AMSET without the carriers' screening of phonons (r²SCAN's bands fitted to HSE06's, with spin-orbit coupling) predicts that Cu2TiSe3 [C222] (temperature: 600, bands: hse06, carriers: holes, doping: 19) has a S (AMSET, p = 10¹⁹ cm⁻³, T = 600 K) of 543 uV/K, a peak thermoelectric power factor (PF) for holes calculated with AMSET at 600 K of 10.2 μW/(cm K²), a p-type PF_max (AMSET, best axis, 600 K) of 18.2 μW/(cm K²), a p-type power factor anisotropy at 600 K (AMSET, best-axis peak over worst-axis value at the same doping) of 2.9 and a dimensionless figure of merit at 600 K, optimized over hole concentration, for an assumed phonon thermal conductivity of 0.46.

AMSET without the carriers' screening of phonons (r²SCAN's bands fitted to HSE06's, with spin-orbit coupling) gives sulvanite-type copper vanadium telluride (temperature: 600, bands: hse06, carriers: holes, doping: 19) a S (AMSET, p = 10¹⁹ cm⁻³, T = 600 K) of 361 uV/K, a peak thermoelectric power factor (PF) for holes calculated with AMSET at 600 K of 33.1 μW/(cm K²), a p-type PF_max (AMSET, best axis, 600 K) of 33.1 μW/(cm K²), a p-type power factor anisotropy at 600 K (AMSET, best-axis peak over worst-axis value at the same doping) of 1.0 and a dimensionless figure of merit at 600 K, optimized over hole concentration, for an assumed phonon thermal conductivity of 1.14.